Simulation summary

formula; system; theory; remark; core-level C 1s binding-energy shift (relative to the mean line inside the 4H-SiC without the defect) [eV]
Al2O3 on 4H-SiC(0001); "C atom (bonded to 1 H at 1.11 Å and 3 Si at 1.93 to 1.94 Å; bonded to the added H; 3.9 Å into the 4H-SiC from the interface at the Si face (0001) of 4H-SiC) at interstitial H (charge +1; 4.6 Å into the 4H-SiC from the interface at the Si face (0001) of 4H-SiC) in a stack"; r²SCAN ΔSCF on HSE06 geometries; "atoms' shifts narrowly missed their lab check; one small model of the interface"; 1.54